PBEsol run on cubic Cu (space group #225), (5 -1 1) surface plane, off-cut from (100), not reconstructed (remark: not checked against measurements) finished: workfunction = 4.57 eV
LDA on rescaled PBEsol geometries run on Ru (space group P63/mmc), (10-12) surface, unreconstructed, terrace ending in a close pair of planes, vicinal to (10-11), second lowest-energy edge termination in PBEsol, whose least coordinated atom is Ru with 7 neighbours (remark: not checked against measurements) finished: workfunction = 4.87 eV [lab value: Ru (hexagonal close packed, P63/mmc): work function 4.71 eV]
LDA on rescaled PBEsol geometries run on Mo (space group Im-3m), (5 5 -2) surface, unreconstructed, vicinal to (110) (remark: not checked against measurements) finished: workfunction = 4.43 eV